Simulation summary

Crystal; Functional; Remark; Thermodynamic threshold energy at 0 K [eV]
reaction Se(CF3)Cl(g) + e⁻ → Se(CF3)⁺(g) + Cl(g) + 2e⁻; B2GP-PLYP-D3(BJ)//ωB97X-D3(BJ); not checked against measurements; 12.43